Computed values

Rb2HfSi2O7 (P21/m) / r2SCAN + spin-orbit coupling / valence spin splitting 0.00 meV / valence spin splitting coefficient α 0.00 eV Å / conduction spin splitting 0.00 meV / conduction spin splitting coefficient α 0.00 eV Å
SmFe4P12 (Im-3) / r²SCAN / permittivity at 633 nm (ε1) 23 / permittivity at 633 nm (ε2) 14
GeSbSe (C2/m) / r2SCAN+rVV10 / hole mass (along b) 0.10 m_e / hole mass (at 17° from c) 0.95 m_e / hole mass (at 17° from the normal to the bc plane) 1.8 m_e
RbIn(PO4)(OH) (P43212) / r²SCAN / electron density of states mass 0.45 m_e / effective density of conduction states at 300 K 7.7e+18 per cm³ / distance to the next conduction band 1.27 eV / hole mass 26 m_e / hole density of states mass 16 m_e / effective density of valence states at 300 K 1.6e+21 per cm³
Ta2Nb3Ru3 (R3m) / r²SCAN / colour CIELAB (L*) 83 / colour CIELAB (a*) -1 / colour CIELAB (b*) 1 / colour CIELAB (C*) 2
Cd3ZnSe4 (P-43m) / r2SCAN+rVV10 / elastic constant (C11) 70.3 GPa / elastic constant (C12) 50.5 GPa / elastic constant (C44) 24.8 GPa
RbNiCrF6 (P312) / r2SCAN+U / magnetisation 0.080 T
NaCaTiTaO6 (Pc) / r2SCAN shifted to the HSE06 gap / refractive index at 589 nm (at 3° from a) 2.20 / refractive index at 589 nm (nearly perpendicular to the ab plane) 2.22 / refractive index at 589 nm (along b) 2.23
NbW14Mo (Cmmm) / r²SCAN / permittivity at 633 nm (ε1) 2.6 / permittivity at 633 nm (ε2) 27
Cs2KRhF6 (Fm-3m) / r²SCAN / shear modulus 19.6 GPa / Young's modulus 50.6 GPa / Poisson ratio 0.29 / density 4.66 g/cm³ / hydrostatic bulk modulus 40.8 GPa / universal anisotropy index 0.95; vs experimental value: density = 4.59 g/cm³ (elpasolite, powder)
TlSrF5 (C2/c) / r²SCAN / energy above hull 0.0 meV/atom / cohesive energy 4.18 eV/atom / density 6.85 g/cm³ / formation energy with spin-orbit coupling -2.983 eV/atom
Ce3(BO3)2Cl3 (P63/m) / r2SCAN+U / bulk modulus 67 GPa